Simulation summary

* In2Ga5As7 [I-4m2]: PET-OMAD-S (machine-learned potential) polycrystalline shear modulus in the Voigt-Reuss-Hill approximation 31.35 GPa, Hill-averaged Young's modulus 80.13 GPa, C11 108.5 GPa, C12 25.19 GPa, C13 46.48 GPa, C33 88.52 GPa
* Hg2SiSe2S2 [P1]: MACE-MPA-0 (machine-learned potential) polycrystalline shear modulus in the Voigt-Reuss-Hill approximation 16.04 GPa, Hill-averaged Young's modulus 40.86 GPa, Γ-point frequency of the computational cell's topmost phonon branch 452.7 cm⁻¹, E_mix (ref. Hg2SiS4 and Hg2SiSe4, both I-4) 5.324 meV atom⁻¹, Voigt-Reuss-Hill Poisson ratio ν_VRH 0.274, polycrystalline longitudinal sound velocity 2.953 km s⁻¹
* Ca6Ge2O [Fm-3m]: GGA-PBEsol polycrystalline shear modulus in the Voigt-Reuss-Hill approximation 39.83 GPa, Hill-averaged Young's modulus 92.38 GPa, C11 92.95 GPa, C12 21.36 GPa, C44 42.78 GPa
* Cu2ZnIn2Se3S2 [Cm]: PET-OMAD-S (machine-learned potential) polycrystalline shear modulus in the Voigt-Reuss-Hill approximation 23.52 GPa, Hill-averaged Young's modulus 62.93 GPa, Voigt-Reuss-Hill Poisson ratio ν_VRH 0.338, polycrystalline longitudinal sound velocity 4.226 km s⁻¹, transverse sound velocity vt of the polycrystalline aggregate 2.091 km s⁻¹, Debye temperature from elastic constants 248.2 K